Computed values

r2SCAN+rVV10 run on I6Ra2Sr in #71 finished: calculated density = 5.09 g cm⁻³, ΔE vs. competing phases = 50 meV/atom, cohesive energy (E_coh) = 3.53 eV per atom
r2SCAN+rVV10 run on AuCsS in #63 finished: calculated density = 6.21 g cm⁻³, ΔE vs. competing phases = -37 meV/atom, cohesive energy (E_coh) = 3.45 eV per atom